DFT results

When the point defect Cl_i in monoclinic intermetallic CuAl (C2/m) (having pushed one Cu off its site, cell with β = 125°) is calculated with PBEsol (remark: not checked against measurements; a lower pair with a displaced host atom isn't counted), the defect formation energy relative to the lowest-energy Cl site at the Cu-rich limit where a native defect becomes spontaneous is 0.44 eV, the defect formation energy relative to the lowest-energy Cl site at the Al-rich limit where a native defect becomes spontaneous is 0.73 eV and the formation energy relative to the most stable Cl site, at the midpoint of the chemical potential range is 0.50 eV.
When an added Cl atom in Al3Lu (Pm-3m) (having taken the site of one Al, which it pushed off) is calculated with PBEsol (remark: not checked against measurements; a host atom left its site as it relaxed; may not be converged with the cell's size), the defect formation energy relative to the lowest-energy Cl site at the Al-rich limit where a native defect becomes spontaneous is 1.74 eV, the defect formation energy relative to the lowest-energy Cl site at the Lu-rich limit where a native defect becomes spontaneous is 1.93 eV and the formation energy relative to the most stable Cl site, at the midpoint of the chemical potential range is 1.47 eV.